DFT results

compound & case & functional & remark & result \\
\hline
Cl at the Cu(111)/TaN(0001) coincidence interface with Ta-terminated WC-type TaN & 1 solute per 0.66 nm², 4:3 surface unit cell match, twist angle 30°, TaN strain -0.6% and -0.6% & r²SCAN & this method missed its lab check; an idealized interface, with no sites tried inside the TaN; the host has moments that may be an artifact; the conductor would break within itself first & free-surface minus interface segregation energy per solute atom (Rice-Wang, negative = embrittling), with the solute on the Cu fracture surface -3.29 eV; solute-induced change in work of separation, with the solute on the Cu side after fracture -0.79 J m-2 \\
non-polar orthorhombic (Pbcn) HfO2 with Bi on 6.25% of the cation sites and compensating vacancies on 1.56% of the O sites & stress-free, one quasi-random Hf30Bi2O63 cell & r2SCAN+rVV10 & - & effective coordination number of bismuth 5.4; mean bond length at Bi sites 2.283 Å; effective coordination number of hafnium 5.8; mean bond length at Hf sites 2.083 Å; effective coordination number of oxygen 2.9; mean bond length at O sites 2.089 Å \\